Computed values

AlCo<sub>3</sub>Cu<sub>5</sub>GaO<sub>10</sub> in #160 by r²SCAN+U => calculated band gap 1.79 eV
zinc-blende Ge<sub>0.5</sub>Si<sub>0.5</sub> by HSEsol => calculated band gap 1.00 eV; vs experiment: Ge0.5Si0.5 (alloy, amorphous): optical gap 1.45 eV (film, hydrogenated a-Si,Ge:H, about 50 at.% Ge, glow discharge, Tauc plot)
LaIn3S6 in P21/m by hybrid DFT (HSE06) => calculated band gap 1.97 eV
ordered Ba<sub>0.5</sub>Sr<sub>0.5</sub>Ag<sub>2</sub> in #191 by DFT (r2SCAN) => calculated band gap 0.00 eV
GeNaNbO<sub>5</sub> in #14 by hybrid DFT (HSE06) => calculated band gap 4.87 eV
SrIn2AsP in P-3m1 by hybrid DFT (HSE06) => calculated band gap 0.65 eV
Ge<sub>31</sub>Si in #156 by hybrid DFT (HSE06) => calculated band gap 0.71 eV
Cs2Tl8Al10HfGe9O40 in P1 by hybrid DFT (HSE06) => calculated band gap 4.78 eV